Calculated properties

r2SCAN meta-GGA predicts that a Ga atom (with a share of the trapped electrons; neighbours O at 1.86, 1.95 and 1.98 Å; nearest metal In at 2.62 Å; 1.84 Å from the defect) at an O vacancy holding one H (charge -1; as H on metal; the missing O was bonded to 3 In and 1 Ga; nearest metals Ga at 1.8 Å, In at 2.2 Å, In at 2.4 Å, In at 2.5 Å and Ga at 3.4 Å) in amorphous In-Ga-Zn-O (In:Ga:Zn = 2:1:2) (remark: a learned potential made the glass; it may ionize in a larger cell; metals trap two of the electrons, and in HSE06 such forms are almost never as stable as charge +1) has a number of s electrons gained within the atom's sphere on introducing the defect of 0.15.

r2SCAN meta-GGA gives an In atom (with a share of the trapped electrons; neighbours O at 2.17, 2.18, 2.19 and 2.20 Å; nearest metal Ga at 2.63 Å; 1.56 Å from the defect) at an O vacancy (charge 0; the missing O was bonded to 1 In, 2 Ga and 1 Zn; nearest metals In at 1.6 Å, Ga at 1.7 Å, Ga at 2.3 Å, Zn at 2.8 Å and Ga at 3.4 Å) in amorphous In-Ga-Zn-O (In:Ga:Zn = 2:3:1) (remark: a learned potential made the glass) a number of s electrons gained within the atom's sphere on introducing the defect of 0.13.

r2SCAN meta-GGA gives a Ga atom (with a share of the trapped electrons; neighbours O at 1.87, 1.87 and 1.94 Å; nearest metal Zn at 2.53 Å; 1.7 Å from the defect) at an O vacancy holding one H (charge -1; as H on metal; the missing O was bonded to 1 Ga and 3 Zn; nearest metals Zn at 1.5 Å, Ga at 1.7 Å, Zn at 2.0 Å, Zn at 2.3 Å and Ga at 3.5 Å) in amorphous In-Ga-Zn oxide (In:Ga:Zn = 1:3:6) (remark: a learned potential made the glass; metals trap two of the electrons, and in HSE06 such forms are almost never as stable as charge +1) a number of s electrons gained within the atom's sphere on introducing the defect of 0.07.

r2SCAN meta-GGA gives an In atom (with a share of the trapped electrons; neighbours O at 2.11, 2.13, 2.14, 2.16 and 2.46 Å; nearest metal In at 2.96 Å; 2.21 Å from the defect) at an O vacancy with one H 2.0 Å away (charge -1; as H on metal; the missing O was bonded to 3 In and 1 Ga; the metals nearest to the vacant site are Ga at 1.8 Å, In at 1.8 Å, In at 2.2 Å, In at 2.4 Å and Ga at 3.8 Å) in amorphous In-Ga-Zn-O (In:Ga:Zn = 3:2:1) (remark: a learned potential made the glass; it may ionize in a larger cell; metals trap two of the electrons, and in HSE06 such forms are almost never as stable as charge +1) a number of s electrons gained within the atom's sphere on introducing the defect of 0.06.

r2SCAN meta-GGA predicts that an In atom (with a share of the trapped electrons; neighbours O at 2.09, 2.10 and 2.18 Å; nearest metal In at 2.81 Å; 2.47 Å from the defect) at an O vacancy holding one H (charge -1; as H on metal; the missing O was bonded to 3 In and 1 Zn; nearest metals Zn at 2.1 Å, In at 2.3 Å, In at 2.5 Å, In at 2.5 Å and In at 2.8 Å) in underdense amorphous InGaZnO4 of density 5.53 g/cm³ (remark: a learned potential made the glass; it may ionize in a larger cell; metals trap two of the electrons, and in HSE06 such forms are almost never as stable as charge +1) has a number of s electrons gained within the atom's sphere on introducing the defect of 0.15.

r2SCAN meta-GGA predicts that a Zn atom (with a share of the trapped electrons; neighbours O at 1.93, 2.08 and 2.11 Å; nearest metal Ga at 2.39 Å; 1.62 Å from the defect) at an O vacancy with one H 2.4 Å away (charge -1; as H on metal; the missing O was bonded to 1 Ga and 2 Zn; the metals nearest to the vacant site are Ga at 1.4 Å, Zn at 1.6 Å, Zn at 1.7 Å, Ga at 3.3 Å and Ga at 3.4 Å) in amorphous Ga-Zn oxide (Ga:Zn = 1:1) (remark: a learned potential made the glass; metals trap two of the electrons) has a number of s electrons gained within the atom's sphere on introducing the defect of 0.09.

r2SCAN meta-GGA gives a Ga atom (with a share of the trapped electrons; neighbours O at 1.89, 1.92 and 2.08 Å; nearest metal Ga at 2.54 Å; 1.28 Å from the defect) at an O vacancy with one H 2.9 Å away (charge -1; as H on metal; the missing O was bonded to 3 Ga; the metals nearest to the vacant site are Ga at 1.3 Å, Ga at 1.6 Å, Ga at 2.6 Å, Ga at 3.5 Å and Ga at 3.5 Å) in Ga2O3 in the amorphous state (remark: a learned potential made the glass; metals trap two of the electrons) a number of s electrons gained within the atom's sphere on introducing the defect of 0.13.

r2SCAN meta-GGA predicts that a Ga atom (with a share of the trapped electrons; neighbours O at 1.87, 1.95 and 1.97 Å; nearest metal In at 2.65 Å; 1.81 Å from the defect) at an O vacancy holding one H (charge -1; as H on metal; the missing O was bonded to 2 In and 1 Ga; nearest metals In at 1.6 Å, Ga at 1.8 Å, In at 2.2 Å, In at 3.5 Å and In at 3.5 Å) in a-InGaO (In:Ga = 2:1) (remark: a learned potential made the glass; it may ionize in a larger cell; metals trap two of the electrons, and in HSE06 such forms are almost never as stable as charge +1) has a number of s electrons gained within the atom's sphere on introducing the defect of 0.11.